DFT results

Compound & Functional & Remark & Adatom-surface atom exchange rate per path at 25 °C [s⁻¹] & Adatom-surface atom exchange rate per path at 100 °C [s⁻¹] & Adatom-surface atom exchange rate per path at 250 °C [s⁻¹] & Adatom-surface atom exchange rate per path at 400 °C [s⁻¹] \\
\hline
lone Mo adatom on the Zn-alloyed Cu(100) surface, with Zn in 25% of top-layer sites & transition-state theory on RPBE with r2SCAN+rVV10's prefactor & not checked against measurements; the added element's arrangement is assumed; the prefactor is assumed, and may be tenfold off & 3100 & 200000 & 2.2e+07 & 2.9e+08 \\
a single W adatom on Mo(110) with Ni in a quarter of its top layer & transition-state theory on PBEsol with r2SCAN+rVV10's prefactor & not checked against measurements; the added element's arrangement is assumed; the prefactor is assumed, and may be tenfold off & 2.7e-07 & 0.0017 & 39 & 10000 \\